Simulation summary

* BiNi2InO6 [R3], (0001) surface: RPBE E_ads of OOH (RPBE) 3.82 eV
* Pd₃Au₂Bi(11-20) surface [P-3m1]: RPBE E_ads of OOH (RPBE) 4.26 eV
* SrPd₄Au₈ [I4/mmm]: RPBE E_ads of OOH (RPBE) 3.15 eV
* LiMgPdGa(110) surface [F-43m], slab: large: RPBE E_ads of OOH (RPBE) 1.987 eV
* AlIrO₄(010) surface [Cmmm]: RPBE E_ads of OOH (RPBE) 4.32 eV, OH adsorption energy minus OOH adsorption energy using the RPBE functional -3.053 eV
* η6-Cu₅Sn₄: RPBE E_ads of OOH (RPBE) 3.55 eV
* Cu₂SnTe₂Se [Imm2]: RPBE (remark: +3.73 eV on another face) E_ads of OOH (RPBE) 4.173 eV
* kotulskite (PdTe) [P63/mmc], (0001) surface, slab: large: RPBE E_ads of OOH (RPBE) 4.124 eV